Simulation summary

wurtzite aluminum nitride, zirconium at the aluminum position adjacent to boron at the aluminum position, charge -1, spin 1, about Cs symmetry, nucleus: N with 1 B at 1.45 Å, 2 Al at 1.91 Å and 1 Zr at 2.13 Å, 2.13 Å from the atom with the most spin by PBEsol on HSE06 geometries (remark: sensitive to the k-mesh; the sign means little, as η is near 1) -> quadrupolar coupling constant C_Q for nitrogen-14 -0.58 MHz